Calculated properties

tetragonal RuWO4 [I4_1md, No. 109] / DFT-LDA (remark: doubtful: the cell and its end members may not have kept one structure) / energy relative to the composition-weighted average of RuO2 and WO2 in their P42/mnm forms: -115.8 meV per atom
orthorhombic Al3NP2 [C222, No. 21] / GGA-PBEsol (remark: without LO-TO splitting) / highest Γ-point phonon frequency: 578 cm⁻¹